Calculated properties

| crystal | symmetry | case | functional | remark | result | experimental value |
|---|---|---|---|---|---|---|
| Cr4SeS5 | C2, No. 5 | - | HSE | - | calculated Eg (direct) 0.82 eV | - |
| Ti2SnO6 | Pbcn | - | r2SCAN+rVV10 | - | calculated Eg (direct) 3.06 eV | - |
| K4AgCuGeF12 | I41md, No. 109 | - | r2SCAN+U | - | calculated Eg (direct) 0.80 eV | - |
| ScS2 | Pnma, No. 62 | - | r2SCAN+rVV10 | - | calculated Eg (direct) 1.76 eV | - |
| Al2MoSe4 | P-1 | - | r2SCAN+rVV10 | - | calculated Eg (direct) 1.17 eV | - |
| Ba3Sm4O9 | C2/m, No. 12 | - | r2SCANh | 4f levels left out | calculated Eg (direct) 3.91 eV; bandgap calculated with spin–orbit coupling (SOC) 3.77 eV | - |
| Nb2VS4 | Pbcn, No. 60 | - | HSE | - | calculated Eg (direct) 0.43 eV | - |
| MgB2N2 | R-3m, No. 166 | - | HSE | - | calculated Eg (direct) 5.58 eV | - |
| Zr2SnSe6 | P-31m | - | HSE | - | calculated Eg (direct) 0.83 eV; bandgap calculated with spin–orbit coupling (SOC) 0.34 eV | - |
| CaZnS2 | Cmc21, No. 36 | - | HSE | - | calculated Eg (direct) 3.70 eV | - |
| IrSF | P61, No. 169 | - | r2SCAN+rVV10 | - | calculated Eg (direct) 1.69 eV | - |
| Mn2In2O7 | Fd-3m, No. 227 | - | r2SCAN+U | - | calculated Eg (direct) 2.15 eV | - |
| MgB2C2 | Pbcn, No. 60 | - | HSE | - | calculated Eg (direct) 1.80 eV | - |
| NaPbSmO4 | P4122, No. 91 | - | HSE | 4f levels left out | calculated Eg (direct) 3.11 eV; bandgap calculated with spin–orbit coupling (SOC) 3.00 eV | - |
| BeAl2GeO6 | Pna21 | no spin | HSE | - | calculated Eg (direct) 6.51 eV; crystallographic density Dx 4.53 g/cm3 | - |
| Ca10Al6Si13N30 | P1 | - | HSE | - | calculated Eg (direct) 3.06 eV | - |
| sodium monouranate | Fd-3m, No. 227 | - | r2SCANh | - | calculated Eg (direct) 2.39 eV; bandgap calculated with spin–orbit coupling (SOC) 2.14 eV; crystallographic density Dx 5.50 g/cm3; energy above the convex hull of competing phases 401 meV atom⁻¹ | Na2UO4 (orthorhombic, Fmmm): density 5.51 g/cm³ |
| Ga3ZrO6 | R-3, No. 148 | - | r²SCAN | - | calculated Eg (direct) 3.32 eV | - |
| cyclododecasulfur (elemental sulfur) | - | - | HSE | - | calculated Eg (direct) 3.30 eV | - |
| Mn2Rh2S5 | P3m1, No. 156 | - | r2SCAN+rVV10 | - | calculated Eg (direct) 0.44 eV | - |
| Al12O17 | P63/mmc, No. 194 | - | HSE | - | calculated Eg (direct) 4.52 eV; crystallographic density Dx 3.21 g/cm3; energy above the convex hull of competing phases 112 meV atom⁻¹ | - |
| Fe4AlGeO8 | Cm, No. 8 | - | HSE | - | calculated Eg (direct) 1.08 eV | - |
| BeSc3C2F3 | P63mc, No. 186 | - | HSE | - | calculated Eg (direct) 1.83 eV | - |
| Na6MgSi8 | Pa-3 | - | HSE | - | calculated Eg (direct) 2.34 eV | - |
| hafnium oxysulfide | P213, No. 198 | - | HSE | - | calculated Eg (direct) 4.78 eV; bandgap calculated with spin–orbit coupling (SOC) 3.89 eV | - |
| LiZn2ScS4 | R-3m, No. 166 | - | HSE | - | calculated Eg (direct) 3.43 eV | - |
| Sn(OH)Br | P21/c, No. 14 | - | r2SCAN+rVV10 | - | calculated Eg (direct) 2.57 eV | - |
| Ni2VO3(AsO4) | Cc, No. 9 | - | r2SCAN+U | - | calculated Eg (direct) 3.03 eV; bandgap calculated with spin–orbit coupling (SOC) 2.94 eV | - |
| Mg2Sc2Te5 | R3m, No. 160 | - | r2SCAN+rVV10 | - | calculated Eg (direct) 0.73 eV | - |
| RbSr2AsI2 | P63/mmc | - | r²SCAN | - | calculated Eg (direct) 1.91 eV | - |
| Zn2MnSnO6 | R3, No. 146 | - | r2SCAN+U+rVV10 | - | calculated Eg (direct) 1.96 eV | - |
| tripotassium hydrogen diselenate | C2/m, No. 12 | - | HSE | - | calculated Eg (direct) 5.90 eV | - |